Computed values

formula	space group	case	theory	remark	result
Cu3La2Si	#25	-	AM05	-	DOS within ~0.2 eV of E_F 0.627 states/eV per atom
CuTa	#129	-	SCAN	-	DOS within ~0.2 eV of E_F 0.885 states/eV per atom; average Fermi velocity 3.241 10⁵ m/s
AlPd2Y	#194	at 9 gigapascals	MN12-SX	-	DOS within ~0.2 eV of E_F 0.431 states/eV per atom
Ag2AuCu	P4/mmm	-	rev-vdW-DF2	-	DOS within ~0.2 eV of E_F 0.267 states/eV per atom; average Fermi velocity 10.05 10⁵ m/s
Pd3GeSi2	P4/mmm	-	r2SCAN	-	DOS within ~0.2 eV of E_F 0.367 states/eV per atom; Drude ħω_p (rms average over x, y and z) 6.229 eV; unscreened plasma energy in the basal plane 6.530 eV; c-axis unscreened plasma energy 5.577 eV; directionally averaged resistivity–mean free path product 10.33 10⁻¹⁶ Ω m²; basal-plane resistivity scaling figure of merit (ρ_0λ) 9.501 10⁻¹⁶ Ω m²
Ti3VSi2Ge2	#6	-	LDA	-	DOS within ~0.2 eV of E_F 0.629 states/eV per atom
AlAuTi	#71	-	SCAN	-	DOS within ~0.2 eV of E_F 0.802 states/eV per atom
MgZnIn	P-62m	-	LDA	-	DOS within ~0.2 eV of E_F 0.297 states/eV per atom
Al6CuRh	#225	-	LDA	doubtful	DOS within ~0.2 eV of E_F 0.379 states/eV per atom
PtNiSi2	Pmc21	on the lattice of CoNiSi2	r2SCAN-L	-	DOS within ~0.2 eV of E_F 0.238 states/eV per atom
AlPdZrMg	#216	using the MgZrPdZn cell parameters	rev-vdW-DF2	-	DOS within ~0.2 eV of E_F 0.443 states/eV per atom; average Fermi velocity 4.988 10⁵ m/s
La5YIn2N2	I4/mmm	-	HSE06	-	DOS within ~0.2 eV of E_F 0.379 states/eV per atom; VRH shear modulus G 50.06 GPa; modulus of elasticity (Hill average) 122.5 GPa; c11 132.4 GPa; c12 44.79 GPa; c13 42.90 GPa